Calculated properties

## amorphous InGaZnO4 of low density (5.24 g/cm³), O atom (bonded to 1 In, 1 Ga and 1 Zn; 2.76 Å from the defect) at an O vacancy holding two H (charge 0; as two H on metals; the missing O was bonded to 2 Ga and 1 Zn; nearest metals Ga at 1.7 Å, Ga at 1.9 Å, Zn at 3.4 Å, In at 3.9 Å and Ga at 4.1 Å)
HSE06 on r2SCAN geometries results
remark: such values missed their lab check; a learned potential made the glass
¹⁷O C_Q: 5.88 MHz